Computed values

With HISS, we obtain for O_i near the a-Al2O3/bixbyite In2O3(001) interface (charge-dependent bonding (+2: 2 Al + 1 In, -2: 4 Al), 0.4 Å within a-Al2O3 from interface 2) (remark: one site in one model; a metastable level in HSE06; the defect moves or rebonds away from this site; its depth differs with its charge; the same calculation in HSE06 missed its lab check) a (0/-1) charge-transition level measured from the valence-band top of bixbyite In2O3 of 3.04 eV and a (-1/-2) charge-transition level measured from the valence-band top of bixbyite In2O3 of 2.98 eV.